When a Ru-on-Al substitution (Ru_{Al}) in wurtzite AlN (charge state -2, 3 unpaired electrons) is calculated with HSE, the smallest eigenvalue of the on-site force-constant matrix of Ru is 7.8 eV/Å², the Ru self-force constant in the principal direction of intermediate stiffness is 7.8 eV/Å² and the on-site IFC of Ru (stiffest axis) is 11.3 eV/Å².